Calculated properties

Within RPBE against the same mixture, C2 V1 W1 (P6$_{3}$/mmc, no. 194) (compare: mixture) is found to have a ΔE$_{RPBE}$ vs. competing-phase mixture of 40 meV atom⁻¹.
Within RPBE against the same mixture, K3 N3 O1 (P4/mbm, no. 127) (compare: mixture) is found to have a ΔE$_{RPBE}$ vs. competing-phase mixture of -12 meV atom⁻¹.